At the HISS level, Co3Al(110) surface (Fm-3m) (5.9 Å slab) (remark: doubtful: the cells may be in different spin or electronic states, so their differences needn't come from the stated change) shows a density of electronic states g(E) within roughly 0.2 eV on either side of the Fermi level of 0.236 states/eV per atom, a degree of spin polarisation around EF of 30.10 % and a max. atomic spin moment ms of 2.138 Bohr magnetons.